- La₂In₂Zn₂TeSe₅ [Pm, No. 6]: PBEsol cell volume per atom 30 A^3/atom
- AlBN₂ [R3m, No. 160]: HSE06 cell volume per atom 8 A^3/atom